Calculated properties

According to r²SCAN, TaV2Pt (Ama2) has a volume of 15 A^3/atom.
At the r²SCAN+rVV10 level, Cs6NbP4 (P6_3mc) shows an average Bader volume of Cs of 40.1 Å³, an average Bader volume of Nb of 16.3 Å³ and an average Bader volume of P of 41.3 Å³.